Task: estimate the r2SCAN result for interstitial F in a stack of orthorhombic Hf0.5Zr0.5O2 between TiN(111) electrodes with 5.6 more O per nm² (1.6 Å inside the electrode from interface 1, 6.3×10¹³ per cm²) (remark: one site in one model; the defect moves or rebonds away from this site; not checked against measurements).
Answer: formation energy at the electrode's Fermi level (against F2 molecules) -1.34 eV

Task: estimate the LAK result for V_O in TiN(001)/m-HfO2(010)/TiN(001) with 3.7 additional O/nm² (monoclinic HfO2 region, 4.3 Å away from the last atomic plane of the electrode at interface 1, bonded to 4×Hf, 9.4×10¹³ cm⁻²) (remark: one site in one model; includes a wider rearrangement of the stack; not checked against measurements).
Answer: formation energy at the electrode's Fermi level (against O2 molecules) 5.64 eV, scavenging energy to move this site's O into the electrode (negative if favourable) (on an inner site of the electrode's N, which is pushed towards the interface or into it) 6.91 eV, scavenging energy to move this site's O into the electrode (negative if favourable) (in a vacancy of N that the electrode already has) 1.46 eV and energy to move this site's O to the nearer interface (negative if favourable) 3.37 eV

Task: estimate the LAK result for Nb on Al's site in a stack of amorphous Al2O3 between Mo(110) electrodes (2.4 Å from the electrode's outer plane at interface 1, at a site bonded to 4 O, 8.9×10¹³ per cm²) (remark: one site in one model; includes another atom's leaving its site; includes a wider rearrangement of the stack; not checked against measurements).
Answer: formation energy at the electrode's Fermi level (against bcc Nb and fcc Al) 0.83 eV

Q: What does LAK give for Al_Si in an amorphous-SiO2 stack between TiN(001) electrodes carrying 1.7×10¹⁴ additional O per cm² (interface 2, a-SiO2 side, 10.4 Å from the electrode's surface plane, site bonded to 4 O, 8.6×10¹³ /cm²) (remark: one site in one model; a lone defect's would differ; not checked against measurements)?
A: The formation energy at the electrode's Fermi level (against fcc Al and Si) is -0.04 eV.

Task: estimate the LAK result for interstitial O in a stack of monoclinic HfO2(010) between W(110) electrodes with 5.6 more O per nm² (at a depth of 3.5 Å into the electrode from interface 1, 9.4×10¹³ cm⁻²) (remark: one site in one model; includes a wider rearrangement of the stack; not checked against measurements).
Answer: formation energy at the electrode's Fermi level (against O2 molecules) 0.65 eV

Task: estimate the r2SCAN result for oxygen vacancy in Pt(111)/amorphous HfO2/Pt(111) capacitor stack (interface 1, a-HfO2 side, 5.6 Å from the electrode's surface plane, site bonded to 3 Hf, 9.9×10¹³ /cm²) (remark: one site in one model; only metastable here; includes a wider rearrangement of the stack; a lone defect's would differ; not checked against measurements).
Answer: formation energy at the electrode's Fermi level (against O2 molecules) 3.29 eV and scavenging energy to move this site's O into the electrode (negative if favourable) (between the electrode's inner atoms) 4.31 eV

Task: estimate the HSE06 result for an O vacancy in a stack of amorphous Al2O3 between TiN(001) electrodes with 5.2 more O per nm² (2.1 Å from the electrode's outer plane at interface 2, at a site bonded to 1 Al + 1 Ti, 8.6×10¹³ per cm²) (remark: one site in one model; not checked against measurements).
Answer: formation energy at the electrode's Fermi level (against O2 molecules) 4.87 eV, scavenging energy to move this site's O into the electrode (negative if favourable) (between the electrode's inner atoms) 6.61 eV and scavenging energy to move this site's O into the electrode (negative if favourable) (in a vacancy of N that the electrode already has) 0.41 eV

Task: estimate the PBEsol result for H on O's site in a stack of monoclinic HfO2(001) between Ti3AlC(001) electrodes (d = 1.6 Å from the electrode's outermost plane, interface 1, 2 Hf + 1 Ti coordination, 7.5×10¹³ cm^-2) (remark: one site in one model; not checked against measurements).
Answer: formation energy at the electrode's Fermi level (against H2 molecules and O2 molecules) 4.43 eV

Task: estimate the HSE06 result for O_i in a stack of amorphous SiO2 between W(110) electrodes at 1.8 excess O per square nanometre (at a depth of 3.6 Å into the electrode from interface 1, 8.8×10¹³ cm⁻²) (remark: one site in one model; not checked against measurements).
Answer: formation energy at the electrode's Fermi level (against O2 molecules) 0.86 eV

Task: estimate the HSE06 result for one Si atom replacing Hf in the W(001)/o-Hf0.5Zr0.5O2/W(001) structure (1.0 Å from the electrode's outer plane at interface 1, at a site bonded to 6 O, 7.5×10¹³ per cm²) (remark: one site in one model; the defect moves or rebonds away from this site; includes a wider rearrangement of the stack; a hybrid's energy for a metal is a doubtful reference; not checked against measurements).
Answer: formation energy at the electrode's Fermi level (against Si and hcp Hf) 1.67 eV

Q: What does LAK give for Al_Hf in an amorphous-HfO2 stack between TaN(001) electrodes carrying 4.8×10¹⁴ additional O per cm² (d = 2.7 Å from the electrode's outermost plane, interface 1, 1 N + 6 O coordination, 8.0×10¹³ cm^-2) (remark: one site in one model; includes a wider rearrangement of the stack; not checked against measurements)?
A: The formation energy at the electrode's Fermi level (against fcc Al and hcp Hf) is 1.49 eV.

Q: What does PBEsol give for O_i in a stack of amorphous Al2O3 between W(110) electrodes at 6.2 excess O per square nanometre (at interface 1, 1.4 Å away from the last atomic plane of the electrode, 8.8×10¹³ cm⁻²) (remark: one site in one model; not checked against measurements)?
A: The formation energy at the electrode's Fermi level (against O2 molecules) is -4.37 eV.

Q: What does HSE06 give for Y on Si's site in a stack of amorphous SiO2 between Ru(0001) electrodes with 1.1 more O per nm² (2.6 Å from the electrode's outer plane at interface 1, at a site bonded to 4 O, 10.5×10¹³ per cm²) (remark: one site in one model; run without spin; a hybrid's energy for a metal is a doubtful reference; not checked against measurements)?
A: The formation energy at the electrode's Fermi level (against hcp Y and Si) is -1.70 eV.

Q: What does HSE06 give for single missing O atom in a stack of amorphous Al2O3 between two TaN(001) electrodes with 4.8 further O atoms per nm² (interface 2, a-Al2O3 side, 7.8 Å from the electrode's surface plane, site bonded to 3 Al, 8.0×10¹³ /cm²) (remark: one site in one model; not checked against measurements)?
A: The formation energy at the electrode's Fermi level (against O2 molecules) is 6.57 eV, the scavenging energy to move this site's O into the electrode (negative if favourable) (between the electrode's inner atoms) is 6.10 eV and the energy to move this site's O to the nearer interface (negative if favourable) is 3.76 eV.

Q: What does r2SCAN give for Mg on the Al site of an amorphous Al2O3 film stacked between Ru(0001) electrodes (d = 2.4 Å from the electrode's outermost plane, interface 1, 3 O + 2 Ru coordination, 10.5×10¹³ cm^-2) (remark: one site in one model; not checked against measurements)?
A: The formation energy at the electrode's Fermi level (against hcp Mg and fcc Al) is 0.76 eV.

Task: estimate the LAK result for N on O's site in a stack of amorphous HfO2 and amorphous SiO2 between TiN(001) electrodes with 1.7 more O per nm² (2.1 Å from the electrode surface plane at interface 2 (a-SiO2), coordinated by 1 Si + 1 Ti, 8.6×10¹³ cm⁻²) (remark: one site in one model; not checked against measurements).
Answer: formation energy at the electrode's Fermi level (against N2 molecules and O2 molecules) 3.74 eV

Task: estimate the r2SCAN result for La on Ti's site in a stack of monoclinic ZrO2(010) between TiN(001) electrodes with 5.5 more O per nm² (in the electrode's outer plane at interface 1, at a site bonded to 5 N + 1 O, 9.2×10¹³ per cm²) (remark: one site in one model; not checked against measurements).
Answer: formation energy at the electrode's Fermi level (against double hcp La and hcp Ti) 1.03 eV

Q: What does r2SCAN give for an O vacancy in a stack of amorphous Ta2O5 between TiN(001) electrodes (5.1 Å from the electrode's outer plane at interface 1, in the amorphous Ta2O5, at a site bonded to 3 Ta, 8.6×10¹³ per cm²) (remark: one site in one model; includes a wider rearrangement of the stack; not checked against measurements)?
A: The formation energy at the electrode's Fermi level (against O2 molecules) is 6.01 eV, the scavenging energy to move this site's O into the electrode (negative if favourable) (on an inner site of the electrode's N, which is pushed towards the interface or into it) is 6.50 eV, the scavenging energy to move this site's O into the electrode (negative if favourable) (in a vacancy of N that the electrode already has) is 1.29 eV and the energy to move this site's O to the nearer interface (negative if favourable) is 2.62 eV.

Q: What does LAK give for Mo on Si's site in a stack of amorphous SiO2 between Mo(110) electrodes with 1.8 more O per nm² (2.4 Å from the electrode's outer plane at interface 1, at a site bonded to 4 O, 8.9×10¹³ per cm²) (remark: one site in one model; includes another atom's leaving its site; includes a wider rearrangement of the stack; not checked against measurements)?
A: The formation energy at the electrode's Fermi level (against bcc Mo and Si) is 1.80 eV.

Q: What does HSE06 give for a vacancy on an O site in a stack of m-HfO2(010) with Mo(110) electrodes on both sides (monoclinic HfO2 region, 9.6 Å away from the last atomic plane of the electrode at interface 2, bonded to 3×Hf, 9.4×10¹³ cm⁻²) (remark: one site in one model; not checked against measurements)?
A: The formation energy at the electrode's Fermi level (against O2 molecules) is 6.57 eV, the scavenging energy to move this site's O into the electrode (negative if favourable) (between the electrode's inner atoms) is 6.09 eV and the energy to move this site's O to the nearer interface (negative if favourable) is 1.85 eV.

Q: What does r2SCAN give for oxygen vacancy in Pt(111)/amorphous Al2O3/Pt(111) capacitor stack (interface 2, a-Al2O3 side, 9.0 Å from the electrode's surface plane, site bonded to 3 Al, 9.9×10¹³ /cm²) (remark: one site in one model; includes a wider rearrangement of the stack; not checked against measurements)?
A: The formation energy at the electrode's Fermi level (against O2 molecules) is 2.60 eV, the scavenging energy to move this site's O into the electrode (negative if favourable) (between the electrode's inner atoms) is 3.48 eV and the energy to move this site's O to the nearer interface (negative if favourable) is 1.27 eV.

Q: What does HSE06 give for oxygen vacancy in Pt(111)/amorphous ZrO2/Pt(111) capacitor stack (interface 1, a-ZrO2 side, 5.9 Å from the electrode's surface plane, site bonded to 3 Zr, 9.9×10¹³ /cm²) (remark: one site in one model; the defect moves or rebonds away from this site; includes another atom's leaving its site; only metastable here; includes a wider rearrangement of the stack; a lone defect's would differ; run without spin; not checked against measurements)?
A: The formation energy at the electrode's Fermi level (against O2 molecules) is 3.85 eV, the scavenging energy to move this site's O into the electrode (negative if favourable) (between the electrode's inner atoms) is 4.74 eV and the energy to move this site's O to the nearer interface (negative if favourable) is 2.46 eV.